Computed values

- HfZrO4 [P-4m2], +1.5% biaxial strain in the (001) plane: PBEsol strain energy 8.449 meV/atom, average in-plane stress (tensile positive) 8.455 GPa
- anatase titania, -2% isotropic strain within the (110) plane: RPBE strain energy 6.243 meV/atom, average in-plane stress (tensile positive) -4.172 GPa
- Ti$_3$Co$_3$Ge$_2$Si [No. 189], -3% isotropic strain within the (0001) plane: PBEsol (remark: doubtful) strain energy 21.86 meV/atom
- RbRu2Ge2 [Fddd], +2% biaxial strain in the (100) plane: PET-MAD-S 1.6 (machine-learned potential) strain energy 7.099 meV/atom, average in-plane stress (tensile positive) 2.621 GPa
- HfTiN$_2$ [No. 123], +2% isotropic strain within the (001) plane: PBEsol (remark: doubtful) strain energy 15.45 meV/atom
- Ni$_4$SiGe$_3$ [No. 6], -1% isotropic strain within the (001) plane: PET-OMAD-S (machine-learned potential) strain energy 1.768 meV/atom, average in-plane stress (tensile positive) -2.262 GPa
- In$_3$Ga$_2$Sb$_5$ [No. 8], under uniaxial strain of +1.2% in the [100] direction: PET-MAD-S 1.6+D3(BJ) (machine-learned potential) strain energy 1.044 meV/atom, longitudinal stress in uniaxial tension (+) or compression (−) 0.876 GPa
- calcite-type nitrate of soda, -2% isotropic strain within the (0001) plane: PET-MAD-S 1.6 (machine-learned potential) strain energy 2.313 meV/atom, average in-plane stress (tensile positive) -1.574 GPa